First-principles data

DD-RSH-CAM, as a correction to r²SCAN gives the (110) surface of cubic calcium aluminum oxide (Ca4Al6O13) (space group I-43m) (remark: a learned potential puts a cut that couldn't be used 1.15 J/m² lower) a DD-RSH-CAM electron affinity of 1.61 eV and an E_vac − E_VBM (DD-RSH-CAM, lowest-energy surface) of 9.59 eV.
DD-RSH-CAM, as a correction to r²SCAN+rVV10 gives the (100) surface of monoclinic magnesium tin fluoride (MgSnF4) (space group C2) a DD-RSH-CAM electron affinity of 1.53 eV and an E_vac − E_VBM (DD-RSH-CAM, lowest-energy surface) of 7.71 eV.